First-principles data

DFT (r2SCAN) predicts that Lu3Ru on amorphous SiO2 (remark: a learned potential made the glass) has an effective work function of 3.298 eV, a Φ$_m$ of the separated electrode of 2.856 eV and a work per unit area to separate the interface without relaxation of 2.654 J/m2.
r2SCAN+rVV10 predicts that C2/m CuNbO3(110) on Pnnm CaCl2(100) has an interfacial work of separation of 0.60 J/m2, a shortest distance across the interface of 2.26 angstrom and an interface dipole potential of -0.87 eV.
r2SCAN+rVV10 with HSE06 band edges gives ML h-BN/Mg(10$\bar{1}$0) a barrier height Φ$_{Bn}$ of 2.178 eV and a barrier height Φ$_{Bp}$ of 3.443 eV.
r2SCAN+rVV10 predicts that Pnma HfSi(110) on F-43m HoNiSb(110) (remark: this method failed a lab check: work of separation) has an interfacial work of separation of 2.13 J/m2.
r2SCAN+rVV10 predicts that an Ir(111)/rutile-type GeO$_2$(100) stack (remark: this method failed a lab check: a work of adhesion's change between two substrates) has an interfacial work of separation of 0.95 J/m2, a work of adhesion (limited to the metal's work of cohesion) of 0.95 J/m2 and a Young–Dupré contact angle of 132 °.
DFT (r2SCAN) predicts that a Tb contact to GaP(110) has an areal energy density of the interface of -2.93 J/m2.
r2SCAN+rVV10 gives P63/mmc Zr(0001) on R-3m RbPrSe2(0001) (remark: this method failed a lab check: work of separation) an interfacial work of separation of 0.23 J/m2.
r2SCAN+rVV10 gives a Ni(111)/N-terminated Ta$_2$N(11$\bar{2}$1) stack (remark: this method failed its lab check) an interfacial work of separation of 3.20 J/m2, a work of adhesion (limited to the metal's work of cohesion) of 3.20 J/m2 and a Young–Dupré contact angle of 73 °.
DFT (r2SCAN) gives a NiSi contact to Si(100), with segregated Ge an areal energy density of the interface of 1.37 J/m2.
r2SCAN+rVV10 predicts that cubic GaN(110) grown on orthorhombic MgB$_4$(101) has an interfacial work of separation of 2.51 J/m2, a shortest distance across the interface of 1.55 angstrom and an interface dipole potential of 1.40 eV.
r2SCAN+rVV10 gives a Zn(0001)/CaF$_2$(110) stack an interface distance d$_{int}$ of 2.66 angstrom.
DFT (r2SCAN) predicts that the Lu/SiO$_2$ interface (remark: a learned potential made the glass) has an effective work function of 3.294 eV, a Φ$_m$ of the separated electrode of 2.975 eV and a work per unit area to separate the interface without relaxation of 3.993 J/m2.
r2SCAN+rVV10 with HSE06 band edges predicts that hexagonal ThNi$_2$(10$\bar{1}$0) on top of orthorhombic LaInO$_3$(100) (remark: this method failed a lab check: a barrier's change between two metals on one substrate) has a barrier height Φ$_{Bn}$ of 1.39 eV and a barrier height Φ$_{Bp}$ of 2.96 eV.
r2SCAN+rVV10 predicts that cubic Co$_2$FeGa(111) grown on trigonal SrMg$_2$Sb$_2$(0001) (remark: this method failed a lab check: work of separation) has an interfacial work of separation of 2.26 J/m2.
r2SCAN+rVV10 with HSE06 band edges predicts that monoclinic Ta$_2$Te$_3$(20$\bar{1}$) on top of monoclinic AlGa$_3$N$_4$(010) [wurtzite (11-20)] (remark: this method failed a lab check: a barrier's change between two metals on one substrate) has a barrier height Φ$_{Bn}$ of 2.16 eV and a barrier height Φ$_{Bp}$ of 1.57 eV.
r2SCAN+rVV10 predicts that cubic CuAu$_3$(100) grown on cubic Cr(100) has an interfacial work of separation of 3.88 J/m2, a shortest distance across the interface of 2.68 angstrom and a contact potential difference of 1.12 eV.
r2SCAN with HSE06 band edges gives YPt2 on AlN(0001) (remark: this method failed its lab check) a barrier height Φ$_{Bn}$ of 3.01 eV and a barrier height Φ$_{Bp}$ of 2.60 eV.
DFT (r2SCAN) predicts that Ta$_{0.6}$Si$_{0.4}$O$_{2.3}$ on a ML MoTe$_2$ substrate (remark: a learned potential made the glass; this method failed its lab check) has a gate dielectric density of 5.042 g/cc and an electronic dielectric constant of the gate insulator of 3.119.
DFT (r2SCAN) predicts that crystalline MoWN2 on amorphous Al2O3 with 7 O/nm² between them (remark: a learned potential made the glass; this method failed its lab check) has an effective work function of 5.650 eV.
r2SCAN+rVV10 predicts that P63/mmc BN(0001) on P-3m1 CaMg2As2(0001) has an interfacial work of separation of 0.36 J/m2, a shortest distance across the interface of 2.88 angstrom and an interface dipole potential of -0.89 eV.
r2SCAN+rVV10 with HSE06 band edges predicts that cubic ZrN(100) on top of tetragonal Ga$_2$AsP(100) [zincblende (110)] (remark: this method failed a lab check: a barrier's change between two metals on one substrate) has a barrier height Φ$_{Bn}$ of 1.19 eV and a barrier height Φ$_{Bp}$ of 0.57 eV.
r2SCAN+rVV10 gives a vertical MgAl$_2$S$_4$/HfNBr heterostructure of monolayers an interlayer adhesion energy of 13.02 meV Å⁻², a vertical distance between the layers of 3.665 angstrom and an interface dipole energy of 0.002 eV.
a dielectric-dependent hybrid with spin–orbit coupling gives Ba0.5Pb0.5Zr0.25Hf0.75O3/SrHfO3 on SrHfO3(001) a valence-band offset (Ba$_{0.5}$Pb$_{0.5}$Zr$_{0.25}$Hf$_{0.75}$O$_3$ minus SrHfO$_3$) of 0.892 eV, a computed E$_g$(Ba$_{0.5}$Pb$_{0.5}$Zr$_{0.25}$Hf$_{0.75}$O$_3$) of 4.187 eV and a computed E$_g$(SrHfO$_3$) of 6.437 eV.
a dielectric-dependent hybrid with spin–orbit coupling predicts that Ba0.5Ca0.5SnO3/AgNbO3 on Ba0.5Ca0.5SnO3(001) (remark: this method failed a lab check: barrier for electrons) has a conduction-band offset (AgNbO$_3$ minus Ba$_{0.5}$Ca$_{0.5}$SnO$_3$) of -0.535 eV.